Calculated properties

CdTe, phosphorus diffusing interstitially, 1+ charge state by HSE06 (remark: At the highest saddle the closed shell isn't the lowest electronic state) => migration barrier (in all three dimensions) 0.74 eV
BaZnTe2O7 (Ama2), Zn vacancy by HSE06 => transition level above valence band (-1/-2) 0.69 eV, transition level below conduction band (-1/-2) 2.88 eV